Calculated properties

Within r2SCAN, cubic sodium titanium arsenide (Na8TiAs4) in Fd-3m is found to have an electron effective mass m* of 6.80 mₑ.
hexagonal zinc tungsten molybdenum nitride (Zn2WMoN4) in P-6m2 was studied in r2SCAN, where its electron effective mass m* equals 0.53 mₑ.
triclinic strontium platinum zirconium oxide (Sr4PtZr3O12) in P-1 was studied in r2SCAN, where its electron effective mass m* equals 0.52 mₑ.
Within r²SCAN+U+rVV10, triclinic AgBr6Cl2Fe2 in P-1 is found to have an electron effective mass m* of 18.00 mₑ.